First-principles data

r2SCAN with spin–orbit coupling gives MgCdZn2Te4 [I-42m] a S_a (undoped, 900 K) of -566 uV/K and a Seebeck tensor component S_cc at 900 K without doping of -531 uV/K.
r2SCAN+rVV10 predicts that BaGdCl5 [C2/c] has a calculated E_gap of 3.38 eV.
r²SCAN predicts that YGaO3 [C2/c] has a highest LO frequency of the IR-active modes of 753 cm-1.
r²SCAN gives AgSbF6 [Ia-3] a ΔE_hull of 0.0 meV/atom, a cohesive energy of the solid of 3.56 eV atom⁻¹, a crystallographic density D_x of 4.97 g cm⁻³ and a heat of formation with spin-orbit effects included of -2.218 eV atom⁻¹. As measured, it has a density of 4.75 g/cm³ (KSbF6 type, cubic, pycnometry).
r²SCAN gives chalcopyrite AgAlS2 (remark: without LO-TO splitting) a maximum zone-center phonon frequency (no LO-TO splitting) of 441 cm-1.
r2SCAN+rVV10 predicts that Cs2CuCl4 [Pnma] has a square root of the a-axis mean-square displacement of Cs at 298 K of 0.170 angstrom, a u_rms(Cs) along b at 298 K of 0.212 angstrom, a 298 K rms displacement ⟨u_c²⟩^(1/2) of cesium atoms of 0.168 angstrom, a square root of the a-axis mean-square displacement of Cu at 298 K of 0.152 angstrom, a u_rms(Cu) along b at 298 K of 0.157 angstrom and a 298 K rms displacement ⟨u_c²⟩^(1/2) of copper atoms of 0.156 angstrom.
HSE06 with spin–orbit coupling gives electrons as charge carriers in YAgMo2O8 [C2/m] a maximum PF/τ at room temperature of 9.9 ×10¹⁰ W/(m K² s), a maximum PF/τ at 600 K of 14 ×10¹⁰ W/(m K² s) and a maximum PF/τ at 900 K of 16 ×10¹⁰ W/(m K² s).
r²SCAN predicts that Cs(O2)4 [C2/m] (remark: without LO-TO splitting) has a maximum zone-center phonon frequency (no LO-TO splitting) of 1514 cm-1.